First-principles data

IrGe contact on InAs (100) by r²SCAN => areal energy density of the interface 0.87 J/m²
BaSi6 contact on Si (100), with Be segregation by r²SCAN => areal energy density of the interface 0.33 J/m²
LaPd3 contact on Si (100) by r²SCAN => areal energy density of the interface -0.45 J/m²
ScSe contact on 6H-SiC (000-1) by r²SCAN => areal energy density of the interface 1.29 J/m²
Sb on BeTe(001) by r²SCAN => areal energy density of the interface 0.71 J/m²
Bi contact on GaSb (110) by r²SCAN => areal energy density of the interface 0.60 J/m²
YPb3 contact on AlGaSb2 (001) by r²SCAN => areal energy density of the interface -0.05 J/m²
NiAs2 contact on β-Ga2O3 (100) by r²SCAN => areal energy density of the interface 1.33 J/m²
Mo3Si contact on F-terminated diamond (111) by r²SCAN => areal energy density of the interface -3.07 J/m²
LaSi contact on 3C-SiC (100) by r²SCAN => areal energy density of the interface 1.73 J/m²
NbIr3 contact on β-Ga2O3 (100) by r²SCAN => areal energy density of the interface 1.00 J/m²
CaSi on Si(001), with segregated Bi by r²SCAN => areal energy density of the interface 0.56 J/m²